Calculated properties

According to RPA@PBEsol//r²SCAN+rVV10, pyridine adsorbed on bare α-Al2O3(0001) (coverage 0.73 per nm², intact) has an E$_{ad}$ (negative values indicate attraction to the surface) of -1.89 eV.
At the RPBE-D3//r²SCAN+rVV10 level, C2H4 adsorbed on amorphous InGaZnO4 with 6.9 OH per nm² (coverage 0.86 per nm², intact) (remark: not checked against measurements; one small patch, and a learned potential made the glass; the surface is metastable, as it has a lower form; a bond of the surface opens) shows an E$_{ad}$ (negative values indicate attraction to the surface) of -0.63 eV.
According to rev-vdW-DF2//r²SCAN+rVV10, SO2 adsorbed on α-quartz SiO2(0001) with 9.7 geminal silanols per nm² (coverage 0.70 per nm², intact) (remark: the same calculation in r2SCAN+rVV10 missed its lab check) has an E$_{ad}$ (negative values indicate attraction to the surface) of -0.30 eV.
At the rev-vdW-DF2//r²SCAN+rVV10 level, adsorption of SiH$_4$ on fluorinated wurtzite ZnO(0001) carrying 5.6 bridging F per square nanometre (not dissociated, surface concentration 0.92E14 cm-2) (remark: not checked against measurements; the slab has an unscreened polarization field; a bond of the surface opens) shows an E$_{ad}$ (negative values indicate attraction to the surface) of -0.23 eV.
According to r²SCAN+rVV10//rev-vdW-DF2, adsorbed HCHO on Ni–Si-terminated NiSi(010) (lattice constants ordered b < a < c) (remark: the same calculation in rev-vdW-DF2 missed its lab check) has an adsorption energy, with more negative values meaning stronger binding of -2.76 eV and a formation energy taking CH$_4$(g), H$_2$O(g) and H$_2$(g) as reference states of -0.15 eV.
At the RPBE-D3//r²SCAN+rVV10 level, WF6 adsorbed on AlN(0001), with NH2 on three in four of the top Al atoms and NH3 on the rest (coverage 1.00 per nm², intact) (remark: not checked against measurements; the gap nearly closes, so it's sensitive to the cell and method; the slab has an unscreened polarization field) shows an E$_{ad}$ (negative values indicate attraction to the surface) of -0.34 eV.
According to optB88-vdW//rev-vdW-DF2, adsorbed cyclo-CH(SiCl$_3$)CHCHCHCH on hexagonal MoSi$_2$(10$\bar{1}$1) with Si termination (remark: the same calculation in rev-vdW-DF2 missed its lab check) has an adsorption energy, with more negative values meaning stronger binding of -1.45 eV and a formation energy w.r.t. HCl(g) + SiH$_4$(g) + CH$_4$(g) + H$_2$(g) of 1.87 eV.
According to rev-vdW-DF2//r²SCAN+rVV10, thiophene adsorbed on a free monolayer of MoS2 (coverage 0.72 per nm², intact) (remark: not checked against measurements) has an E$_{ad}$ (negative values indicate attraction to the surface) of -0.45 eV.